[r2SCAN] an O vacancy near the interface of amorphous HfO2 on amorphous In2O3, 5.4 Å into the amorphous HfO2 from interface 1, total charge 0, reaction: the O vacancy + H2 → 2 H on its cations (remark: one path at one site in one model; may include a change elsewhere in the stack; the reactants have a lower arrangement; only H's modes are counted; not checked against measurements): zero-point vibrational energy (ZPVE) correction to the forward barrier height, with H = -0.029 eV, ZPE(TS) − ZPE(initial state), D isotope = -0.021 eV, ΔZPE‡_rev (H) = -0.060 eV, zero-point shift of the backward barrier, ²H = -0.043 eV, zero-point energy contribution to ΔE of reaction, with hydrogen = 0.031 eV, ZPE correction to ΔE_rxn with D in place of H = 0.022 eV
[r2SCAN] an O vacancy near the interface of amorphous HfO2 on amorphous InGaZnO4, 0.5 Å into the amorphous InGaZnO4 from interface 2, total charge 0, reaction: the O vacancy + H2 → 2 H on its cations (remark: one path at one site in one model; the H2 is bound to the site; the start is hardly a minimum; the reactants have a lower arrangement; only H's modes are counted, with one too many at the saddle; not checked against measurements): zero-point vibrational energy (ZPVE) correction to the forward barrier height, with H = -0.052 eV, ZPE(TS) − ZPE(initial state), D isotope = -0.037 eV, ΔZPE‡_rev (H) = -0.003 eV, zero-point shift of the backward barrier, ²H = -0.002 eV, zero-point energy contribution to ΔE of reaction, with hydrogen = -0.049 eV, ZPE correction to ΔE_rxn with D in place of H = -0.035 eV
[r2SCAN] vacant oxygen site near the boundary between amorphous Al2O3 and the (-201) face of β-phase Ga2O3, 1.1 Å into the β-Ga2O3 from interface 1, total charge +2, reaction: H in the O vacancy + H on a nearby anion → the vacancy + H2 (remark: one path at one site in one model; the reactants have a lower arrangement; only H's modes are counted, with one too many at the saddle; not checked against measurements): zero-point vibrational energy (ZPVE) correction to the forward barrier height, with H = -0.116 eV, ZPE(TS) − ZPE(initial state), D isotope = -0.082 eV, ΔZPE‡_rev (H) = -0.026 eV, zero-point shift of the backward barrier, ²H = -0.019 eV, zero-point energy contribution to ΔE of reaction, with hydrogen = -0.089 eV, ZPE correction to ΔE_rxn with D in place of H = -0.063 eV
[r2SCAN] Ge dangling bond back-bonded to two Ge and one O near the SiO2/Ge(001) interface, 0.6 Å into the Ge from interface 1, total charge 0, reaction: Ge-H → bare Ge + H in a nearby bond (remark: one path at one site in one model; only H's modes are counted; not checked against measurements): zero-point vibrational energy (ZPVE) correction to the forward barrier height, with H = -0.067 eV, ZPE(TS) − ZPE(initial state), D isotope = -0.047 eV, ΔZPE‡_rev (H) = -0.043 eV, zero-point shift of the backward barrier, ²H = -0.031 eV, zero-point energy contribution to ΔE of reaction, with hydrogen = -0.023 eV, ZPE correction to ΔE_rxn with D in place of H = -0.016 eV
[r2SCAN] Si• with Ge, O and Si back bonds near the interface of HfO2/SiO2 on Si0.75Ge0.25(001) coherently strained to Si, 0.6 Å into the Si0.75Ge0.25 from interface 1, the upper (001) face of Si0.75Ge0.25 against SiO2, total charge 0, reaction: Si-H + NH3 → Si-NH2 + H2 (remark: one path at one site in one model; an end point may not be fully relaxed; the products have a lower arrangement; only H's modes are counted; not checked against measurements): zero-point vibrational energy (ZPVE) correction to the forward barrier height, with H = -0.106 eV, ZPE(TS) − ZPE(initial state), D isotope = -0.075 eV, ΔZPE‡_rev (H) = 0.025 eV, zero-point shift of the backward barrier, ²H = 0.018 eV, zero-point energy contribution to ΔE of reaction, with hydrogen = -0.132 eV, ZPE correction to ΔE_rxn with D in place of H = -0.093 eV
[r2SCAN] a Si dangling bond (backed by three C) near the interface of nitrided SiO2 on the polar faces of 4H-SiC, 0.7 Å into the 4H-SiC from interface 1, the Si face, (0001), of 4H-SiC against nitrided SiO2, total charge 0, reaction: Si• + HF → Si-F + H (remark: one path at one site in one model; the reactants have a lower arrangement; the products have a lower arrangement; only H's modes are counted; not checked against measurements): zero-point vibrational energy (ZPVE) correction to the forward barrier height, with H = -0.180 eV, ZPE(TS) − ZPE(initial state), D isotope = -0.128 eV, ΔZPE‡_rev (H) = 0.004 eV, zero-point shift of the backward barrier, ²H = 0.003 eV, zero-point energy contribution to ΔE of reaction, with hydrogen = -0.184 eV, ZPE correction to ΔE_rxn with D in place of H = -0.130 eV
[r2SCAN] regular O site near the interface between amorphous InGa3Zn2O8 and amorphous HfO2 on top of it, 0.7 Å into the amorphous InGa3Zn2O8 from interface 1, total charge +1, reaction: O-H → H on another O, sought towards the channel's middle (remark: one path at one site in one model; only H's modes are counted, with one too many at the saddle; not checked against measurements): zero-point vibrational energy (ZPVE) correction to the forward barrier height, with H = -0.101 eV, ZPE(TS) − ZPE(initial state), D isotope = -0.071 eV, ΔZPE‡_rev (H) = -0.107 eV, zero-point shift of the backward barrier, ²H = -0.076 eV, zero-point energy contribution to ΔE of reaction, with hydrogen = 0.006 eV, ZPE correction to ΔE_rxn with D in place of H = 0.004 eV
[r2SCAN] As dangling bond bonded to three Ga in the HfO2/GaAs(110) interfacial region, 1.2 Å into the GaAs from interface 2, the lower (110) face of GaAs against HfO2, total charge +1, reaction: among the atoms of As-H + H on an anion, a step that breaks As-H and O-H and forms As-H and As-H (remark: one path at one site in one model; a more direct path may be much lower; the end differs between HSE06 and r2SCAN; only H's modes are counted; not checked against measurements): zero-point vibrational energy (ZPVE) correction to the forward barrier height, with H = -0.131 eV, ZPE(TS) − ZPE(initial state), D isotope = -0.093 eV, ΔZPE‡_rev (H) = -0.024 eV, zero-point shift of the backward barrier, ²H = -0.017 eV, zero-point energy contribution to ΔE of reaction, with hydrogen = -0.107 eV, ZPE correction to ΔE_rxn with D in place of H = -0.075 eV